DFT results

Si(100)-(2×1):Cl with one Cl per dimer atom, etch step (*Si)2(*SiCl)SiCl + H2O(g) → (*Si)2SiCl(OH) + *SiHCl (H2O breaking the Si-Si dimer bond), 1.18 nm² supercell by transition-state theory on RPBE//r2SCAN+rVV10 (remark: r2SCAN+rVV10 missed its lab check on barriers) -> log10 of the forward rate per vacant site (s⁻¹) from the gas at a reactant partial pressure of 1 Torr and 25 °C -30.3, log10 of the forward rate per vacant site (s⁻¹) from the gas at a reactant partial pressure of 1 Torr and 250 °C -16.4, log10 of the forward rate per vacant site (s⁻¹) from the gas at a reactant partial pressure of 1 Torr and 600 °C -8.8
amorphous SiO2 with 4.1 OH per nm², etch step (*O)2SiF2 + HBr(g) → (*O)SiBrF2 + *OH (HBr breaking the Si-O back bond; once the site has reacted with 1 HF), at the Si that starts bonded to F at 1.57, F at 1.58, O at 1.60 and O at 1.61 Å, whose 1.61 Å bond breaks, 1.45 nm² cell by transition-state theory on r2SCAN+rVV10 (remark: this method missed its lab check on barriers; one patch of a glass that a learned potential made; one site of one small amorphous model; the surface is metastable, as it has a lower form) -> log10 of the forward rate per vacant site (s⁻¹) from the gas at a reactant partial pressure of 1 Torr and 25 °C -13.4, log10 of the forward rate per vacant site (s⁻¹) from the gas at a reactant partial pressure of 1 Torr and 250 °C -6.8, log10 of the forward rate per vacant site (s⁻¹) from the gas at a reactant partial pressure of 1 Torr and 600 °C -3.2, log₁₀ of the surface reaction rate constant k (s⁻¹) from the adsorbed state at 25 °C -9.7, log₁₀ of the surface reaction rate constant k (s⁻¹) from the adsorbed state at 250 °C -0.5, log₁₀ of the surface reaction rate constant k (s⁻¹) from the adsorbed state at 600 °C 4.4